GGA-PBEsol run on (110) AgCu3 surface (P4/mmm), 3.8 Å thin film finished: work function φ = 4.71 eV
r²SCAN run on Mg2Sc3Pd4 (P-3m1), (10-10) surface, 7.9 Å film finished: work function φ = 3.56 eV